Within DFT-r2SCAN, LuHf2B6 (lutetium hafnium boride) (R-3m) is found to have a shear modulus of 236 GPa and a Young's modulus of 529 GPa.
Within DFT-r2SCAN, La2ReH6 (lanthanum rhenium hydride) (Fm-3m) is found to have a shear modulus of 8 GPa and a Young's modulus of 24 GPa.
Ca2Ir2Al (C2/c) was studied in DFT-r2SCAN, where its shear modulus equals 38 GPa and its Young's modulus equals 100 GPa.
Mg3Zn3Te3Se2S (P3m1) was studied in DFT-HSE06, where its net magnetic moment equals 0.0 μB/atom.
Within DFT-r2SCAN, TaIrSi (tantalum iridium silicide) (F-43m) is found to have a density of 12.86 g/cm³, an energy above competing phases of 45 meV/atom and a cohesive energy of 7.42 eV/atom.
Cr2(TeO3)3 (P-3c1) was studied in DFT-r2SCAN, where its density equals 4.69 g/cm³, its energy above competing phases equals 112 meV/atom and its cohesive energy equals 4.25 eV/atom.
Hf4C2O (C2/m) was studied in DFT-r2SCAN, where its density equals 12.89 g/cm³, its energy above competing phases equals 77 meV/atom, its cohesive energy equals 7.62 eV/atom and its states at Fermi level equals 0.34 per eV per atom.
LiTlI4 (I-4) was studied in DFT-HSE06, where its calculated band gap equals 2.1 eV.
Within r2SCAN+rVV10, α-indium(I) chloride(100) surface (remark: perhaps lowered by a distortion) is found to have a surface energy of 0.2 J/m2.
aluminum arsenate (AlAsO4) (P-1) (ion: Cu, by: interstitial, directions: 1) was studied in r2SCAN (on a learned potential's structures, which DFT didn't relax again where its forces were small, with any size correction from that potential's own relaxations), where its migration barrier for interstitial Cu along the easiest path equals 2.05 eV.
CsLiCa2Re2O10 (P4/nmm) was studied in DFT-HSE06, where its calculated band gap equals 3.2 eV.
GaReO5 (gallium rhenium oxide) (P212121) was studied in DFT-r2SCAN, where its shear modulus equals 13 GPa and its Young's modulus equals 32 GPa.
Zr3Pt2CuIn2Sb (I-4m2) was studied in DFT-HSE06, where its calculated least direct gap equals 0.66 eV and its calculated band gap with spin-orbit coupling equals 0.46 eV.
Within DFT-r2SCAN, Y2Th3N6 (yttrium thorium nitride) (C2/m) is found to have a density of 8.10 g/cm³, an energy above competing phases of 205 meV/atom and a cohesive energy of 6.66 eV/atom.
Within DFT-r2SCAN, the Ca-Tm-Au compound CaTmAu2 (Fm-3m) is found to have a density of 11.24 g/cm³, an energy above competing phases of 57 meV/atom and a states at Fermi level of 0.63 per eV per atom.
Within DFT-r2SCAN, the (100) facet of BaIrAs3 (barium iridium arsenide) (I4mm) is found to have a work function of 3.6 eV.
PtGaSe (platinum gallium selenide) (P21/c) was studied in DFT-r2SCAN, where its density equals 10.14 g/cm³, its energy above competing phases equals 2 meV/atom and its cohesive energy equals 4.32 eV/atom.
Ca5Mg4Si4 (calcium magnesium silicide) (I4/m) was studied in DFT-r2SCAN, where its mean energy of a set of vacancies equals 1.23 eV.
Li2B5C2N3 (C2221) was studied in DFT-r2SCAN, where its net magnetic moment equals 0.0 μB/atom.
Zn2NiO4 (zinc nickel oxide) (C2/m) was studied in DFT-r2SCAN, where its volume equals 10 Å³/atom.
Within DFT-HSE06, CuScGaO4 (copper scandium gallium oxide) (P2/m) is found to have a calculated band gap of 2.9 eV.
Within DFT-r2SCAN, SrLa7GaAl7O24 (R3) is found to have a net magnetic moment of 0.0 μB/atom.
KBa2SbS5 (I4/mcm) was studied in r2SCAN+rVV10, where its net magnetic moment equals 0.0 μB/atom.
Within r2SCAN+U, CuMg11Ni12O24 (copper magnesium nickel oxide) (P-1) is found to have a volume of 9 Å³/atom.
Within r2SCAN+rVV10, against HSE06's band edges, interstitial H in MoSeCl (P-1) is found to have a defect's deepest level, from the nearer band edge of 0.66 eV, a defect's donor level, below the conduction-band bottom of 0.91 eV, a defect's acceptor level, above the valence-band top of 0.79 eV and a formation energy of interstitial H⁺ at the valence-band top of 1.63 eV.
Zr8C2N (C2/m) was studied in DFT-r2SCAN, where its calculated band gap equals 0.0 eV.
The (101) surface of Th5Ag2Sb (I4/mcm) was studied in r2SCAN+rVV10, where its surface energy equals 1.4 J/m2.
Within DFT-r2SCAN, Ba3Bi2O8 (barium bismuth oxide) (R-3m) is found to have a volume of 19 Å³/atom.
Ta3Sb5O16 (P-1) was studied in G0W0 with spin-orbit coupling, where its calculated band gap equals 4.0 eV.
spinel MgV2O4 (Fd-3m) was studied in SCAN (remark: the magnetic order is undecided), where its net magnetic moment equals 0.3 μB/atom.
NaAgMgSnO4 (P21/c) was studied in DFT-HSE06, where its calculated band gap equals 2.8 eV.
Within DFT-r2SCAN, sigma-phase W2Ir is found to have a net magnetic moment of 0.0 μB/atom.